DFT results

rhombohedral indium gallium zinc oxide [R3m], Li interstitial defect, ordered structure, +1 charge state, defect concentration 1×10²⁰ cm⁻³, 300 K, RTA, electron-phonon scattering neglected / PBEsol (partly with r2SCAN force constants) + T-matrix and Boltzmann transport (remark: the same calculation in r2SCAN missed its lab check on dopants that give free carriers; the defect's scattering is probably a little low; the real, disordered material conducts heat much less well) / 50% accumulation frequency of the lattice thermal conductivity 1.5 THz / phonon mean-free-path threshold below which 50% of heat conduction occurs 240 nm
beta-Ga2O3 [C2/m], Er on Ga's site, octahedral Ga site, neutral, 1e20 defects/cm³, 300 K, relaxation-time approximation / r2SCAN + T-matrix and Boltzmann transport (remark: this method missed its lab check) / 50% accumulation frequency of the lattice thermal conductivity 2.1 THz / phonon mean-free-path threshold below which 50% of heat conduction occurs 48 nm
4H-silicon carbide, Zn on the C site, 4H polytype, hexagonal C site, charge state -1, 1 unpaired electron, free-carrier scattering neglected, defect concentration 1×10²⁰ cm⁻³, T = 300 K, RTA / r2SCAN + T-matrix and Boltzmann transport (remark: this method missed its lab check on dopants that give free carriers; the defect's scattering is probably a little low; leaves out scattering by the defect's spin or reorientation; rough, as its electronic state depends on the k-points) / 50% accumulation frequency of the lattice thermal conductivity 2.4 THz / phonon mean-free-path threshold below which 50% of heat conduction occurs 1100 nm
zinc oxide, Li on the Zn site, -1 charge state, 1 × 10²⁰ defects per cm³, at 300 K within the relaxation time approximation, excluding scattering by free carriers / r2SCAN + T-matrix and Boltzmann transport (remark: this method missed its lab check on dopants that give free carriers; the defect's scattering is probably a little low) / 50% accumulation frequency of the lattice thermal conductivity 2.0 THz / phonon mean-free-path threshold below which 50% of heat conduction occurs 130 nm